Calculated properties

[HSE] monoclinic NaCoF4 (P21/c, #14): maximum magnitude of the atomic-sphere moment μ(Co) = 3.15 μ_B, maximum magnitude of the atomic-sphere moment μ(F) = 0.15 μ_B
[r²SCAN] monoclinic LiPr2(CN2)2F3 (C2/c, #15): average electron effective mass = 1.30 m_e
[r²SCAN] trigonal KGaPH (P3m1, #156): E_above_hull = 0.0 meV atom⁻¹, cohesive energy (E_coh) = 2.85 eV atom⁻¹, density = 2.94 g/cm^3
[r2SCAN+rVV10 shifted to the HSE06 gap] C13H17N3OS (P-1): refractive index n for 589 nm light polarised at 21° to the c axis = 1.59, 589 nm refractive index along an indicatrix axis inclined at 27° to a = 1.84, principal refractive index at 589 nm approximately along b* = 1.99
[r2SCAN+U] monoclinic CrVO3 (C2, #5): effective mass of electrons along the crystallographic b axis = 15 m_e, electron effective mass me* at 7° to [10−1] = 17 m_e, [101]-direction electron mass = 24 m_e
[r²SCAN] trigonal Sc2Pd4GaAl (P-3m1, #164): mean Bader atomic volume of scandium = 11.1 Å^3, mean Bader atomic volume of palladium = 22.3 Å^3, mean Bader atomic volume of gallium = 15.3 Å^3, mean Bader atomic volume of aluminum = 9.1 Å^3
[r²SCAN] monoclinic Ni3Pt2Cu2 (C2/m, #12): plasma frequency = 4.66 eV, rms Fermi velocity ⟨v_F²⟩^(1/2) = 3.33 ×10⁵ m/s, electrical resistivity times electron MFP = 10.2 ×10⁻¹⁶ Ω m², lowest Drude plasma frequency = 4.54 eV, maximum plasma frequency = 4.88 eV, ρ0λ along the best axis = 9.34 ×10⁻¹⁶ Ω m²
[r2SCAN+rVV10] rhombohedral PaHTeSe (R3m, #160): valence-band separation Ev1 − Ev2 = 0.26 eV
[r²SCAN] tetragonal MgAg2Zn (I-4m2, #119): Re εr at 633 nm wavelength = -17, ε″(633 nm) = 14
[r2SCAN+rVV10] IrOF2 (Pca21): net spin moment = 0.21 μB per atom
[r2SCAN+rVV10] monoclinic LiTl3Pa2Se6 (C2/m, #12): principal EFG component Vzz at the Li site = 0.054 ×10²¹ V/m², asymmetry parameter η of the Li EFG tensor = 0.16, Li quadrupolar coupling magnitude = 0.053 MHz, highest Li NQR frequency = 0.026 MHz
[r²SCAN] tetragonal Y2GeWO8 (I-4, #82): valence-band hole effective mass within the ab plane = 4.0 m_e, effective mass of holes in the c direction = 14 m_e